First-principles data

With GGA-PBE, we obtain for TiO2(B) (C2/m) a mean distance from the Ti site to its first shell of neighbours of 1.960 Å.